Rb4HCl2Br in P2/m (+1% uniaxial strain along [100]) was studied in B1WC, where its theoretical band gap equals 4.62 eV. Within HSE06+BSE, γ-Mg<sub>2</sub>GeO<sub>4</sub> (-2% isotropic strain within the (001) plane) is found to have a refractive index n at 589 nm with electron-hole interaction of 1.831. Experiment gives unstrained Mg2GeO4 (spinel, Fd-3m) a refractive index of 1.768 (at 589 nm). Within WC, 2H-CuAlO2 in P63/mmc (-1.2% biaxial strain in the (11-20) plane) is found to have a ΔE vs. the undeformed cell of 4.497 meV atom⁻¹ and a half-trace of the in-plane stress tensor (compression negative) of -6.103 GPa. AgNi<sub>2</sub>In in P6<sub>3</sub>/mmc, no. 194 was studied in OFR2, where its V/N equals 14.9 Å³/atom. Within r²SCAN+D3(BJ), TiSnS<sub>4</sub> in P-3m1, no. 164 (+2.25% biaxial (0001) strain at constant perpendicular cell length) is found to have a theoretical band gap of 0.69 eV. Within r2SCAN meta-GGA, FrCoF<sub>6</sub> in R-3, no. 148 (using the FrRhF<sub>6</sub> cell parameters) is found to have a theoretical band gap of 0.48 eV. Within HSE06 hybrid DFT, rhombohedral Ir<sub>3</sub>Te<sub>8</sub> (remark: doubtful: it includes the strain energy of another functional's geometry) is found to have an enthalpy of formation of -0.39 eV/atom. NiP<sub>2</sub> in Pnnm, no. 58 was studied in DFT (PBEsol) (remark: without LO-TO splitting), where its top zone-centre optical mode equals 455 cm-1. SrBiAsO<sub>6</sub> in P312, no. 149 was studied in HSE06 hybrid DFT (remark: doubtful: it includes the strain energy of another functional's geometry), where its SrBi<sub>2</sub>O<sub>6</sub>–SrAs<sub>2</sub>O<sub>6</sub> mixing energy (P-31m endmembers as reference) equals 29.52 meV atom⁻¹. Within DFT-LDA, YV<sub>2</sub>Ga<sub>2</sub> in I4/mmm, no. 139 is found to have a density of states N(E) averaged over approximately E<sub>F</sub> ± 0.2 eV of 0.982 states/eV per atom. Within r2SCAN meta-GGA, Au2In2BiSb in P-4m2 (+3% biaxial strain in the (001) plane) is found to have a wavenumber of the lowest-lying optical phonon at the Brillouin zone centre (negative if imaginary) of 35.74 cm-1. GdSnAl<sub>3</sub> in I4mm, no. 107 was studied in HSE03, where its magnetization M equals 1.46 μB per atom. Within HSE06 hybrid DFT, MnNbVO6 in P1 is found to have a theoretical band gap of 2.81 eV. Within BEEF-vdW, Pb2SnSSe2 in P-3m1 (+2% biaxial strain in the (10-10) plane, other dimensions held) (remark: without LO-TO splitting) is found to have a top zone-centre optical mode of 185 cm-1. rhombohedral BaTiO<sub>3</sub> (+1.6% biaxial (11-20) strain at constant perpendicular cell length) was studied in rigid-ion Morse (force field) (remark: doubtful), where its ΔE vs. the undeformed cell equals 7.774 meV atom⁻¹ and its half-trace of the in-plane stress tensor (compression negative) equals 5.853 GPa. Within DFT (PBEsol), Fr<sub>6</sub>H<sub>2</sub>BrCl<sub>3</sub> in Cm, no. 8 (-3% isotropic strain within the (100) plane) (remark: without LO-TO splitting) is found to have a top zone-centre optical mode of 577 cm-1.